Calculated properties

Formula, Space group, Theory, Total magnetic moment per atom [Bohr magnetons per atom]
Ta2BAs, P63/mmc, DFT (PBE), 0.00
VMnF4, Cmmm, DFT (r2SCAN), 0.33